Calculated properties

Crystal; Symmetry; Method; Surface energy γ [J/m^2]
tetragonal Sc₄MnRuIn₂(101) surface; P4/mmm; r²SCAN; 1.31